First-principles data

When a single adsorbed zinc atom on a pseudomorphic zinc double layer supported on Cu(111) is calculated with r2SCAN+rVV10 (remark: not checked against measurements; the added element's arrangement is assumed), the hopping diffusion barrier E_hop along the lowest-barrier direction is 0.008 eV. When an isolated Cu adatom on Hf(0001) is calculated with RPBE (remark: the same calculation in r2SCAN+rVV10 missed its lab check on barriers; the slab's magnetism may be an artefact), the hopping diffusion barrier E_hop along the lowest-barrier direction is 0.120 eV. When a single Ru adatom on one layer of pseudomorphic Ir on Rh(111) is calculated with r2SCAN+rVV10 (remark: not checked against measurements; the program warned about an electronic state; functionals disagree on its spin; the slab's magnetism may be an artefact; the added element's arrangement is assumed), the hopping diffusion barrier E_hop along the lowest-barrier direction is 0.234 eV. When a lone Cu adatom on the Ir-alloyed Ta(110) surface, with Ir in 25% of top-layer sites is calculated with r2SCAN+rVV10 (remark: not checked against measurements; the added element's arrangement is assumed), the hopping diffusion barrier E_hop along the lowest-barrier direction is 0.525 eV. When an adsorbed W monomer on S-modified Ru(0001) (¼ ML S) is calculated with RPBE (remark: not checked against measurements; the added element's arrangement is assumed), the hopping diffusion barrier E_hop along the lowest-barrier direction is 0.922 eV. When an isolated W adatom on Au(111) is calculated with RPBE (remark: the same calculation in r2SCAN+rVV10 missed its lab check on barriers; the adatom is metastable, as it's lower once it enters or rearranges the surface), the hopping diffusion barrier E_hop along the lowest-barrier direction is 0.040 eV and the energy barrier for the exchange mechanism with a surface atom is 0.077 eV. When a single W adatom on one layer of pseudomorphic Pd on W(110) is calculated with RPBE (remark: not checked against measurements; the added element's arrangement is assumed), the hopping diffusion barrier E_hop along the lowest-barrier direction is 0.668 eV and the energy barrier for the exchange mechanism with a surface atom is 0.346 eV. When a single tungsten adatom on the clean (100) surface of silicon with a p(2×2) buckled-dimer reconstruction is calculated with r2SCAN+rVV10 (remark: this method missed its lab check on barriers; it lies within the top layers, so is no ordinary adatom; assumes that the spin changes freely along the path), the hopping diffusion barrier E_hop along the lowest-barrier direction is 1.979 eV. We ran RPBE on an isolated N adatom on Ag(111) (remark: the same calculation in r2SCAN+rVV10 missed its lab check on barriers) and found that its hopping diffusion barrier E_hop along the lowest-barrier direction is 0.286 eV. We ran rev-vdW-DF2 on an individual Cu adatom on the (2×1) reconstruction of Ge(100) with all dimer atoms singly H-terminated (remark: the same calculation in r2SCAN+rVV10 missed its lab check on barriers; the adatom is metastable, as it's lower once it enters or rearranges the surface) and found that its hopping diffusion barrier E_hop along the lowest-barrier direction is 0.065 eV and its surface migration energy by the hopping mechanism, second easiest direction is 0.337 eV. When a lone Co adatom on Mo(110) with Co substituting for one in four surface-layer atoms is calculated with PBEsol (remark: not checked against measurements; the added element's arrangement is assumed), the hopping diffusion barrier E_hop along the lowest-barrier direction is 0.796 eV and the energy barrier for the exchange mechanism with a surface atom is 0.495 eV. We ran r2SCAN+rVV10 on a single Ir adatom on bare AlN(10-10) (remark: this method missed its lab check on barriers; assumes that the spin changes freely along the path) and found that its hopping diffusion barrier E_hop along the lowest-barrier direction is 0.349 eV and its surface migration energy by the hopping mechanism, second easiest direction is 1.406 eV.